DFT results

Task: estimate the transition-state theory on rev-vdW-DF2//r2SCAN+rVV10 result for tetrakis(ethylmethylamido)hafnium adsorbed on 4H-SiC(0001), with one H on each top Si atom (1.56 nm² cell, gas at 10 Pa) (remark: not checked against measurements; on the hexagonally stacked one of this polytype's two terraces).
Answer: log10 of the equilibrium fractional coverage of the molecular (non-dissociated) precursor state at 250 °C, ignoring its reactions -9.8

Task: estimate the transition-state theory on r2SCAN+rVV10 result for Mo(C6H6)2 adsorbed on native cobalt oxide, modelled as wurtzite CoO(0001) with 5.7 bridging OH/nm² (1.40 nm² surface unit cell, gas-phase pressure of 10 Pa) (remark: not checked against measurements; a structure isn't fully relaxed).
Answer: log10 of the equilibrium fractional coverage of the molecular (non-dissociated) precursor state at 250 °C, ignoring its reactions -5.5

Task: estimate the transition-state theory on HSE06-D3(BJ)//r2SCAN+rVV10 result for dicarbonyl(cyclopentadienyl)cobalt adsorbed on a full inhibitor layer of bis(dimethylamino)dimethylsilane (bound by SiMe2(NMe2)2 + H* → SiC4H12N* + C2H7N; 2.1 per nm²) on a-SiO₂ slab with 4.1 surface OH per nm² (1.45 nm² surface unit cell, gas-phase pressure of 10 Pa) (remark: not checked against measurements; one patch of a glass that a learned potential made; the slab has a lower form; with estimated vibrations).
Answer: log10 of the equilibrium fractional coverage of the molecular (non-dissociated) precursor state at 250 °C, ignoring its reactions -7.7

Task: estimate the transition-state theory on optB88-vdW//r2SCAN+rVV10 result for (cyclopentadienyl)tris(dimethylamido)zirconium adsorbed on a full inhibitor layer of aniline (bound by aniline → C6H6N* + ½ H2; 4.5 per nm²) on clean TiN(100) (1.78 nm² surface unit cell, gas-phase pressure of 10 Pa) (remark: not checked against measurements; its electronic state is in doubt; with estimated vibrations).
Answer: log10 of the equilibrium fractional coverage of the molecular (non-dissociated) precursor state at 250 °C, ignoring its reactions -8.3

Q: What does transition-state theory on optB88-vdW//r2SCAN+rVV10 give for trichloro(cyclopentadienyl)hafnium adsorbed on a full inhibitor layer of aniline (bound by aniline → C6H6N* + ½ H2; 2.7 per nm²), less one molecule per cell, on bare W(110) (1.48 nm² cell, gas at 10 Pa) (remark: not checked against measurements; with estimated vibrations)?
A: The log10 of the equilibrium fractional coverage of the molecular (non-dissociated) precursor state at 250 °C, ignoring its reactions is -0.8.

Task: estimate the transition-state theory on r2SCAN+rVV10 result for tetrakis(dimethylamido)hafnium adsorbed on chlorinated monoclinic HfO₂(1̄11) surface with 2.3 terminal and 6.9 bridging Cl atoms per nm² (1.31 nm² surface unit cell, gas-phase pressure of 10 Pa) (remark: not checked against measurements; includes the strain of a crowded layer).
Answer: log10 of the equilibrium fractional coverage of the molecular (non-dissociated) precursor state at 250 °C, ignoring its reactions -9.2

Q: What does transition-state theory on optB88-vdW//r2SCAN+rVV10 give for MoCl5 adsorbed on a full inhibitor layer of octylphosphonic acid (bound by OctPO3H2 → PC8H18O3* + ½ H2; 5.9 per nm²) on pristine Mo(110) (1.54 nm² surface unit cell, gas-phase pressure of 10 Pa) (remark: not checked against measurements; the adsorbed precursor is ionized, so this holds only at about one per cell; with estimated vibrations)?
A: The log10 of the equilibrium fractional coverage of the molecular (non-dissociated) precursor state at 400 °C, ignoring its reactions is -4.5.

Task: estimate the transition-state theory on r2SCAN+rVV10 result for bis(hexafluoroacetylacetonato)copper adsorbed on a full inhibitor layer of aniline (bound by aniline → C6H6N* + ½ H2; 1.9 per nm²), less one molecule per cell, on pristine Ru(0001) (1.57 nm² surface unit cell, gas-phase pressure of 10 Pa) (remark: not checked against measurements; with estimated vibrations).
Answer: log10 of the equilibrium fractional coverage of the molecular (non-dissociated) precursor state at 250 °C, ignoring its reactions 0.0

Task: estimate the transition-state theory on rev-vdW-DF2//r2SCAN+rVV10 result for bis(ethylcyclopentadienyl)ruthenium adsorbed on a full inhibitor layer of 1,2-ethanedithiol (bound by ethanedithiol → C2H5S2* + ½ H2; 6.1 per nm²), less one molecule per cell, on bare Cu(111) (1.48 nm² cell, gas at 10 Pa) (remark: not checked against measurements; the reference layer relaxed to a lower form; with estimated vibrations).
Answer: log10 of the equilibrium fractional coverage of the molecular (non-dissociated) precursor state at 250 °C, ignoring its reactions -8.0

Task: estimate the transition-state theory on rev-vdW-DF2//r2SCAN+rVV10 result for bis(ethylcyclopentadienyl)ruthenium adsorbed on a full inhibitor layer of aniline (bound by aniline + OH* → C6H6N* + H2O; 4.3 per nm²), less one molecule per cell, on a-InGaZnO₄ slab with 6.9 surface OH per nm² (1.16 nm² surface unit cell, gas-phase pressure of 10 Pa) (remark: not checked against measurements; crowded by its periodic images; one patch of a glass that a learned potential made; the slab has a lower form; with estimated vibrations).
Answer: log10 of the equilibrium fractional coverage of the molecular (non-dissociated) precursor state at 250 °C, ignoring its reactions -7.1

Q: What does transition-state theory on rev-vdW-DF2//r2SCAN+rVV10 give for (2,4-dimethylpentadienyl)(ethylcyclopentadienyl)ruthenium adsorbed on pristine Pt(111) (1.07 nm² surface unit cell, gas-phase pressure of 10 Pa) (remark: this method missed its lab check on desorption; its electronic state is in doubt; the adsorbed molecule has a nearly broken bond)?
A: The log10 of the equilibrium fractional coverage of the molecular (non-dissociated) precursor state at 250 °C, ignoring its reactions is 0.0.

Task: estimate the transition-state theory on rev-vdW-DF2//r2SCAN+rVV10 result for H2 adsorbed on Si(100)-(2×1), with one H on each dimer atom, carrying the product of Ru(chd)(CO)3 → Ru(chd)(CO)2* + CO (1.18 nm² surface unit cell, gas-phase pressure of 10 Pa) (remark: not checked against measurements).
Answer: log10 of the equilibrium fractional coverage of the molecular (non-dissociated) precursor state at 250 °C, ignoring its reactions -7.4

Q: What does transition-state theory on HSE06-D3(BJ)//r2SCAN+rVV10 give for H2 adsorbed on a full inhibitor layer of butanethiol (bound by BuSH + OH* → C4H9S* + H2O; 4.1 per nm²) on amorphous MoO₃ surface bearing 4.1 OH groups per square nanometer, a model of the native oxide on Mo metal (1.46 nm² surface unit cell, gas-phase pressure of 10 Pa) (remark: r2SCAN+rVV10 missed its lab check on layers' densities and losses; one patch of a glass that a learned potential made)?
A: The log10 of the equilibrium fractional coverage of the molecular (non-dissociated) precursor state at 250 °C, ignoring its reactions is -7.8.

Task: estimate the transition-state theory on ωB97M-V//r2SCAN+rVV10 result for HfCl4 adsorbed on a full inhibitor layer of aniline (bound by aniline → C6H6N* + H*; 2.7 per nm²), less one molecule per cell, on bare a-Al₂O₃ (1.11 nm² surface unit cell, gas-phase pressure of 10 Pa) (remark: not checked against measurements; one patch of a glass that a learned potential made; with estimated vibrations).
Answer: log10 of the equilibrium fractional coverage of the molecular (non-dissociated) precursor state at 250 °C, ignoring its reactions 0.0

Q: What does transition-state theory on rev-vdW-DF2//r2SCAN+rVV10 give for tris(methylcyclopentadienyl)yttrium adsorbed on a-Si₃N₄ with 4.3 NH₂/nm² and 4.3 NH/nm² (1.16 nm² surface unit cell, gas-phase pressure of 10 Pa) (remark: not checked against measurements; one patch of a glass that a learned potential made; the reference surface relaxed to a lower form; the slab has a lower form)?
A: The log10 of the equilibrium fractional coverage of the molecular (non-dissociated) precursor state at 250 °C, ignoring its reactions is -3.6.

Q: What does transition-state theory on r2SCAN+rVV10 give for bis(ethylcyclopentadienyl)ruthenium adsorbed on a full inhibitor layer of aniline (bound by aniline → aniline*; 1.3 per nm²), less one molecule per cell, on pristine Ir(111) (1.59 nm² surface unit cell, gas-phase pressure of 10 Pa) (remark: not checked against measurements; with estimated vibrations)?
A: The log10 of the equilibrium fractional coverage of the molecular (non-dissociated) precursor state at 250 °C, ignoring its reactions is -2.2.

Q: What does transition-state theory on optB88-vdW//r2SCAN+rVV10 give for bis(ethylcyclopentadienyl)ruthenium adsorbed on a full inhibitor layer of butanethiol (bound by BuSH → C4H9S* + H*; 2.5 per nm²), less one molecule per cell, on clean TiC(100) (1.21 nm² surface unit cell, gas-phase pressure of 10 Pa) (remark: not checked against measurements; with estimated vibrations)?
A: The log10 of the equilibrium fractional coverage of the molecular (non-dissociated) precursor state at 250 °C, ignoring its reactions is -1.7.

Task: estimate the transition-state theory on rev-vdW-DF2//r2SCAN+rVV10 result for bis(ethylcyclopentadienyl)ruthenium adsorbed on Si0.5Ge0.5(100)-(2×1), with one H on each dimer atom (1.22 nm² cell, gas at 10 Pa) (remark: not checked against measurements; one random arrangement of the alloy).
Answer: log10 of the equilibrium fractional coverage of the molecular (non-dissociated) precursor state at 250 °C, ignoring its reactions -8.1

Task: estimate the transition-state theory on rev-vdW-DF2//r2SCAN+rVV10 result for MoO2Cl2 adsorbed on a full inhibitor layer of butanethiol (bound by BuSH → C4H9S* + ½ H2; 6.5 per nm²) on clean NiAl(110) (0.92 nm² surface unit cell, gas-phase pressure of 10 Pa) (remark: not checked against measurements; with estimated vibrations).
Answer: log10 of the equilibrium fractional coverage of the molecular (non-dissociated) precursor state at 400 °C, ignoring its reactions -9.3

Q: What does transition-state theory on optB88-vdW//r2SCAN+rVV10 give for tetrakis(dimethylamido)hafnium adsorbed on a full inhibitor layer of aniline (bound by aniline + OH* → C6H6N* + H2O; 3.3 per nm²) on hydroxylated (0001) surface of hexagonal La₂O₃ with 10.0 OH groups per nm² (1.20 nm² surface unit cell, gas-phase pressure of 10 Pa) (remark: not checked against measurements; the slab has a lower form; the surface has many forms, and lower ones may exist; with estimated vibrations)?
A: The log10 of the equilibrium fractional coverage of the molecular (non-dissociated) precursor state at 250 °C, ignoring its reactions is -6.3.

Task: estimate the transition-state theory on HSE06-D3(BJ)//r2SCAN+rVV10 result for H2O adsorbed on a full inhibitor layer of ethanol (bound by EtOH + OH* → C2H5O* + H2O; 3.4 per nm²) on a-WO₃ with 4.1 OH/nm² (W native oxide model) (1.46 nm² surface unit cell, gas-phase pressure of 10 Pa) (remark: r2SCAN+rVV10 missed its lab check on layers' densities and losses; one patch of a glass that a learned potential made).
Answer: log10 of the equilibrium fractional coverage of the molecular (non-dissociated) precursor state at 250 °C, ignoring its reactions -8.1